Task: estimate the r2SCAN+rVV10 result for a shorted capacitor of tetragonal (P4mm) PbTiO3 (001) between Pt(001) electrodes (17 cation planes thick, ending in PbO, fcc Pt strained to fit the film, abrupt single-domain model, at the interface that the polarization points toward) (remark: not checked against measurements).
Answer: interfacial Pb–Pt contact density (Pb in the film, Pt in the electrode) 6.6 per nm², minimum Pb(film)–Pt(electrode) interatomic distance d_min 2.66 Å and mean interfacial bond length between film Pb and electrode Pt 2.66 Å